Calculated properties

Task: estimate the r²SCAN+D3(BJ)-ATM result for CdSnZn2Te4 (space group I-4, No. 82).
Answer: lowest zone-center optical phonon frequency (negative if imaginary) 26.08 cm^-1, orientationally averaged electronic relative permittivity εr,∞ 9.255 and long-wavelength refractive index n∞ averaged over polarisation directions 3.042

Task: estimate the PBEsol result for Ta5V (space group Cmmm).
Answer: lowest zone-center optical phonon frequency (negative if imaginary) 81.29 cm^-1

Q: What does HSE06 give for ZrCuAl2 (space group P4/mmm, No. 123)?
A: The lowest zone-center optical phonon frequency (negative if imaginary) is 109.1 cm^-1.

Task: estimate the HSE06+D3(BJ) result for ReMoS3Te (space group P3m1, No. 156) (at 6 GPa).
Answer: lowest zone-center optical phonon frequency (negative if imaginary) 47.50 cm^-1

Task: estimate the HISS result for ScHf2Pt3 (space group P4/mmm, No. 123).
Answer: lowest zone-center optical phonon frequency (negative if imaginary) 27.56 cm^-1

Q: What does r²SCAN+D3(BJ) give for α-PtO2 (space group P6_3mc, No. 186) (+1% biaxial strain in the (0001) plane)?
A: The lowest zone-center optical phonon frequency (negative if imaginary) is 34.72 cm^-1, the directionally averaged lattice thermal conductivity κL at room temperature is 271.2 W/(m·K), the lattice thermal conductivity perpendicular to the c axis at room temperature is 404.7 W/(m·K) and the mean κ_lat of the monoisotopic crystal at room temperature is 292.4 W/(m·K).

Task: estimate the PBEsol result for Li5NCl2 (space group Immm).
Answer: lowest zone-center optical phonon frequency (negative if imaginary) 124.2 cm^-1, directionally averaged lattice thermal conductivity κL at room temperature 2.224 W/(m·K) and mean κ_lat of the monoisotopic crystal at room temperature 2.242 W/(m·K)

Task: estimate the r2SCAN result for PbB2SnO6 (space group R-3, No. 148).
Answer: lowest zone-center optical phonon frequency (negative if imaginary) 83.05 cm^-1, orientationally averaged electronic relative permittivity εr,∞ 3.697, long-wavelength refractive index n∞ averaged over polarisation directions 1.923 and optical birefringence (extraordinary minus ordinary) -0.087

Q: What does PBEsol give for Cu2HgSnSTe3 (space group Cm)?
A: The lowest zone-center optical phonon frequency (negative if imaginary) is 36.24 cm^-1.

Q: What does PBEsol give for NbVO5 (space group Pmn2_1, No. 31) (+2.4% biaxial strain in the (001) plane)?
A: The lowest zone-center optical phonon frequency (negative if imaginary) is -85.52 cm^-1, the orientationally averaged electronic relative permittivity εr,∞ is 5.389 and the long-wavelength refractive index n∞ averaged over polarisation directions is 2.321.

Q: What does PBEsol give for Nb5Mo (space group Cmmm, No. 65)?
A: The lowest zone-center optical phonon frequency (negative if imaginary) is 120.3 cm^-1.

Q: What does HSE06 give for A15 V3Sn (-1.5% uniaxial strain along [110])?
A: The lowest zone-center optical phonon frequency (negative if imaginary) is 86.57 cm^-1.